low-density amorphous SiO₂ network, one CO2 molecule by rev-vdW-DF2 on r2SCAN+rVV10 geometries (remark: not checked against measurements; the glass is a bond-switching model; in some cells what the saddle joins is unconfirmed, or a lower path may be missing, or the top is approximate, as no saddle converged, or one of the path's saddles is unconfirmed, so the barrier may be too low) → gas permeation barrier, taken as the maximum insertion energy along the easiest path through the glass with respect to the free gas (median of 5 supercells) -0.16 eV, median diffusion barrier over 5 cells (highest point on the lowest-barrier path through the glass, relative to the lowest-energy site) 0.22 eV